- *SiCl2N(CH3)2 → *SiClN(CH3)2 + *Cl on CoSi2(111) (Si-terminated): RPBE//rev-vdW-DF2 activation barrier from the adsorbed reactant 0.57 eV
- reaction HCN* → CN* + H* on Si-terminated ZrSi2(021) (axes c < a < b): rev-vdW-DF2 (remark: this method missed its lab check; the surface itself rearranges) activation barrier from the adsorbed reactant 1.26 eV, energy of the transition state relative to the gas-phase reactant -0.56 eV
- SiH2OH* fragmentation step giving SiH2* + OH* on an Ru(0001) slab: rev-vdW-DF2 (remark: this method missed its lab check; a bond is so stretched that an adsorbate may be little more than its pieces; the barrier may be far too high, as the path may not begin at the reactant's lowest pose) activation barrier from the adsorbed reactant 1.10 eV
- Si2H6* → SiH3SiH2* + H* on the Si-terminated (10-11) surface of hexagonal MoSi2: RPBE//rev-vdW-DF2 (remark: the saddle is mainly another motion than the bond's breaking; the reactant is unbound in this method, so this means little) activation barrier from the adsorbed reactant 0.40 eV
- the reaction MoCp(CO)2(NO)* → Mo(cyclo[CCHCHCHCH])(CO)2(NO)* + H* on Mo(110) precovered with 1.7 (Cp) per nm², 1.75 nm² cell: r²SCAN+rVV10//rev-vdW-DF2 (remark: the same calculation in rev-vdW-DF2 missed its lab check on clean surfaces' barriers; an adsorbed state may be short-lived; it may split as it lands; the barrier may be too high, as the path starts above the reactants' lowest state) activation barrier from the adsorbed reactant 2.30 eV
- the reaction Rh(C2H4)Cl2* → RhCl2* + C2H4* on Rh(111): RPBE//rev-vdW-DF2 activation barrier from the adsorbed reactant 0.61 eV
- *CH3O → *CH3 + *O on NiSi2(111) (Si-terminated): optB88-vdW//rev-vdW-DF2 (remark: the same calculation in rev-vdW-DF2 missed its lab check) activation barrier from the adsorbed reactant 2.26 eV
- the reaction SiN* → N* + Si* on Si-terminated Mo3Si(110): optB88-vdW//rev-vdW-DF2 (remark: the same calculation in rev-vdW-DF2 missed its lab check) activation barrier from the adsorbed reactant 0.83 eV
- the reaction Si(CH3)2* → SiCH3* + CH3* on Al-terminated θ-CuAl2(001): RPBE//rev-vdW-DF2 activation barrier from the adsorbed reactant 1.01 eV
- Rh–ring bond cleavage in Rh(cyclo[CCHCHCHCH])(CO)2* yielding Rh(CO)2* and cyclo[CCHCHCHCH]* on an Al/Rh-terminated RhAl(110) slab: RPBE//rev-vdW-DF2 (remark: the barrier may be too low, as DFT didn't follow the whole path) activation barrier from the adsorbed reactant 0.78 eV
- elementary step CH2CHCH* → CHCHCH* + H* at the N/Ti-terminated (100) surface of TiN: optB88-vdW//rev-vdW-DF2 (remark: the same calculation in rev-vdW-DF2 missed its lab check) activation barrier from the adsorbed reactant 1.53 eV
- H2O* -> OH* + H* on RhSi(011) with the MnP structure, Si-terminated, in the b < a < c setting: r²SCAN+rVV10//rev-vdW-DF2 (remark: the same calculation in rev-vdW-DF2 missed its lab check) activation barrier from the adsorbed reactant 0.31 eV, energy of the transition state relative to the gas-phase reactant -0.46 eV
- scission of surface-bound CH2C into surface-bound CH2 and a carbon adatom on Pt(111): optB88-vdW//rev-vdW-DF2 (remark: the same calculation in rev-vdW-DF2 missed its lab check) activation barrier from the adsorbed reactant 2.09 eV
- the reaction Pt(CH3)(CO)* → Pt(CH3)* + CO* on Si-terminated PtSi(011) (axes b < a < c): rev-vdW-DF2 (remark: this method missed its lab check; a pose with a barely broken bond is lower) activation barrier from the adsorbed reactant 0.99 eV
- elementary step OSiO* → SiO* + O* at the Al/Ni-terminated (110) surface of NiAl: RPBE//rev-vdW-DF2 activation barrier from the adsorbed reactant 1.09 eV
- dissociation of adsorbed CH2C(C)OH into adsorbed CHC(C)OH and H on Cu(111): optB88-vdW//rev-vdW-DF2 (remark: the same calculation in rev-vdW-DF2 missed its lab check) activation barrier from the adsorbed reactant 1.53 eV
- the reaction SiFI3* → SiI3* + F* on Ni-terminated δ-Ni2Si(100) (axes b < a < c): rev-vdW-DF2 (remark: this method missed its lab check; only an estimate, as no saddle converged; further bonds break past the saddle) activation barrier from the adsorbed reactant 0.43 eV, energy of the transition state relative to the gas-phase reactant -1.37 eV
- the reaction HCl* → Cl* + H* on Si-terminated C54-TiSi2(111): optB88-vdW//rev-vdW-DF2 (remark: the same calculation in rev-vdW-DF2 missed its lab check) activation barrier from the adsorbed reactant 0.11 eV, energy of the transition state relative to the gas-phase reactant -0.14 eV
- elementary step Al(CH3)2Cl2* → Al(CH3)2Cl* + Cl* at the Al/Ir-terminated (110) surface of IrAl: optB88-vdW//rev-vdW-DF2 (remark: the same calculation in rev-vdW-DF2 missed its lab check) activation barrier from the adsorbed reactant 0.22 eV
- the reaction cyclo[CH(Si)CHCHCHCH]* → (Cp)* + Si* on Si-terminated TaSi2(10-12): optB88-vdW//rev-vdW-DF2 (remark: the same calculation in rev-vdW-DF2 missed its lab check) activation barrier from the adsorbed reactant 0.96 eV
- reaction Ir(acac)3* → Ir(acac)2* + acac* on Ir(111) precovered with 1.9 acac per nm², 1.61 nm² cell, acac: acetylacetonate: rev-vdW-DF2 (remark: this method missed its lab check on clean surfaces' barriers; the barrier may be too high, as the path starts above the reactants' lowest state; DFT didn't follow the whole path) activation barrier from the adsorbed reactant 2.05 eV, energy of the transition state relative to the gas-phase reactant 1.00 eV
- dissociation of adsorbed CH3N(CH)CHCN(CH3)CH3 into adsorbed CH3N(CH)CHCN(CH2)CH3 and H on Co(0001): RPBE//rev-vdW-DF2 activation barrier from the adsorbed reactant 0.99 eV
- the reaction Ta(HN(CH3)2)(N(CH3)2)2N* → Ta(N(CH3)2)2N* + HN(CH3)2* on N-terminated ε-TaN(10-11): rev-vdW-DF2 (remark: this method missed its lab check) activation barrier from the adsorbed reactant 0.80 eV
- dissociation of Mo(NH)(CO)2* into Mo(CO)2* and NH* on Mo/N-terminated β-Mo2N(001): r²SCAN+rVV10//rev-vdW-DF2 (remark: the same calculation in rev-vdW-DF2 missed its lab check) activation barrier from the adsorbed reactant 0.79 eV